First-principles data

compound  symmetry  method  remark  result
Ag3PdF6  P21/c  r²SCAN  -  stiffness coefficient c46 -1.7 GPa
CaLaNi2Ge4  Amm2  r²SCAN  -  stiffness coefficient c11 168 GPa; stiffness coefficient c12 44.3 GPa; stiffness coefficient c13 79.5 GPa; stiffness coefficient c22 140 GPa; stiffness coefficient c23 63.9 GPa; stiffness coefficient c33 159 GPa
MgSc2Zr3N6  C2/m  r²SCAN  -  stiffness coefficient c44 163 GPa; stiffness coefficient c55 165 GPa; stiffness coefficient c66 168 GPa; stiffness coefficient c15 1.8 GPa; stiffness coefficient c25 1.7 GPa; stiffness coefficient c35 10.2 GPa
Sr3Pd2Sn7  Cmmm  r²SCAN  -  stiffness coefficient c44 20.5 GPa; stiffness coefficient c55 28.8 GPa; stiffness coefficient c66 25.9 GPa
Cs4K2CuSi2O8  P4_2/mnm  r²SCAN  -  stiffness coefficient c11 55.8 GPa; stiffness coefficient c12 40.0 GPa; stiffness coefficient c13 25.3 GPa; stiffness coefficient c33 77.8 GPa; stiffness coefficient c44 13.3 GPa; stiffness coefficient c66 33.8 GPa
Sc3Ti2NbN6  C2/m  r²SCAN  -  stiffness coefficient c46 19.6 GPa
Ba3Zn2Si4  C2/m  r²SCAN  -  stiffness coefficient c44 45.8 GPa; stiffness coefficient c55 41.8 GPa; stiffness coefficient c66 43.3 GPa; stiffness coefficient c15 -2.5 GPa; stiffness coefficient c25 0.7 GPa; stiffness coefficient c35 -8.4 GPa
SrScZn2Ga2  P-3m1  r²SCAN  -  stiffness coefficient c11 158 GPa; stiffness coefficient c12 32.7 GPa; stiffness coefficient c13 25.9 GPa; stiffness coefficient c33 91.2 GPa; stiffness coefficient c44 34.8 GPa; stiffness coefficient c14 3.3 GPa
YBiO4  I4_1/a  r²SCAN  elastically unstable  stiffness coefficient c11 256 GPa; stiffness coefficient c12 117 GPa; stiffness coefficient c13 67.7 GPa; stiffness coefficient c33 211 GPa; stiffness coefficient c44 28.8 GPa; stiffness coefficient c66 2.9 GPa
BaAg2SnSeS3  P1  r2SCAN+rVV10  -  stiffness coefficient c44 17.4 GPa; stiffness coefficient c55 16.1 GPa; stiffness coefficient c66 19.2 GPa; stiffness coefficient c14 4.8 GPa; stiffness coefficient c15 -6.7 GPa; stiffness coefficient c16 -7.0 GPa
Co8Ge  I4/mmm  r²SCAN  -  stiffness coefficient c11 339 GPa; stiffness coefficient c12 77.4 GPa; stiffness coefficient c13 159 GPa; stiffness coefficient c33 249 GPa; stiffness coefficient c44 132 GPa; stiffness coefficient c66 43.1 GPa
Ca5Rh2Ag  I4/mcm  r²SCAN  -  stiffness coefficient c11 65.1 GPa; stiffness coefficient c12 30.4 GPa; stiffness coefficient c13 26.8 GPa; stiffness coefficient c33 40.8 GPa; stiffness coefficient c44 17.7 GPa; stiffness coefficient c66 23.7 GPa